Calculated properties

1. AgYAs₂ in Pnma: DFT (r2SCAN) colour CIELAB (L*) 76, colour CIELAB (a*) -3, colour CIELAB (b*) 3, colour CIELAB (C*) 4
2. Au₅Si₂Bi₂ in P1̄: DFT (r2SCAN) colour CIELAB (L*) 84, colour CIELAB (a*) 1, colour CIELAB (b*) 4, colour CIELAB (C*) 4
3. ZnNiSb₂ in P3̄m1: DFT (r2SCAN) colour CIELAB (L*) 83, colour CIELAB (a*) 4, colour CIELAB (b*) 7, colour CIELAB (C*) 8
4. AuLa₃C in P2₁/m: DFT (r2SCAN) colour CIELAB (L*) 75, colour CIELAB (a*) -5, colour CIELAB (b*) 3, colour CIELAB (C*) 6
5. AlIn₂Au₄Ca in R3̄m: DFT (r2SCAN) colour CIELAB (L*) 88, colour CIELAB (a*) 1, colour CIELAB (b*) -1, colour CIELAB (C*) 2
6. PtRu₂ in I4/mmm: DFT (r2SCAN) colour CIELAB (L*) 91, colour CIELAB (a*) 0.00, colour CIELAB (b*) 4, colour CIELAB (C*) 4
7. Y₆AsTe₂Se₃ in C2/m: r2SCAN+rVV10 colour CIELAB (L*) 55, colour CIELAB (a*) 17, colour CIELAB (b*) 12, colour CIELAB (C*) 21
8. InTlS in P2₁/m: r2SCAN+rVV10 colour CIELAB (L*) 73, colour CIELAB (a*) 0.00, colour CIELAB (b*) 7, colour CIELAB (C*) 7